GeLa3N, slab model of the (100) surface, ~10 Å thick, indexed on the ordered crystal's axes by HSE06 -> workfunction 2.0 eV
CZnZr2, slab model of the (001) surface, roughly 9 angstroms thick, using the ordered phase's crystallographic axes, outermost zinc atoms replaced by lithium by r²SCAN -> workfunction 3.5 eV